{"compound": "La₂Fe₃", "space_group": "P3̄m1", "method": "PBEsol+DMFT", "largest paramagnetic-state d-shell local moment at long times [μ_B]": 1.477, "largest instantaneous d-shell moment m_inst [μ_B]": 2.190}
{"compound": "L10 CoPt", "space_group": "P4/mmm", "method": "PBEsol+DMFT", "largest paramagnetic-state d-shell local moment at long times [μ_B]": 1.412, "largest instantaneous d-shell moment m_inst [μ_B]": 1.850}
{"compound": "ZrMnGe(100)", "space_group": "I4/mmm", "system": "11.3 Å thick film", "method": "PBEsol+DMFT", "largest paramagnetic-state d-shell local moment at long times [μ_B]": 3.787, "largest instantaneous d-shell moment m_inst [μ_B]": 3.881}
{"compound": "MnCl2Br2", "space_group": "P-1", "system": "Nb substituting for Mn, 1 in 6", "method": "PBEsol+DMFT", "largest paramagnetic-state d-shell local moment at long times [μ_B]": 4.165, "largest instantaneous d-shell moment m_inst [μ_B]": 4.259}
{"compound": "Sr₃PdSn₃Bi₂", "space_group": "P31m", "method": "PBEsol+DMFT", "largest paramagnetic-state d-shell local moment at long times [μ_B]": 0.019, "largest instantaneous d-shell moment m_inst [μ_B]": 0.640}
{"compound": "Nb₃Mo₃CoAl", "space_group": "R3", "system": "Vac_{Co}⁰, supercell of 32 atoms", "method": "PBEsol+DMFT", "largest paramagnetic-state d-shell local moment at long times [μ_B]": 0.509, "largest instantaneous d-shell moment m_inst [μ_B]": 1.781}
{"compound": "MnFeSi₂", "space_group": "Fm3̄m", "system": "Cu_{Mn}, 1 of 8 replaced", "method": "PBEsol+DMFT", "largest paramagnetic-state d-shell local moment at long times [μ_B]": 0.202, "largest instantaneous d-shell moment m_inst [μ_B]": 1.722}
{"compound": "Cr3GaTiSe8", "space_group": "R3m", "method": "PBEsol+DMFT", "largest paramagnetic-state d-shell local moment at long times [μ_B]": 3.187, "largest instantaneous d-shell moment m_inst [μ_B]": 3.406}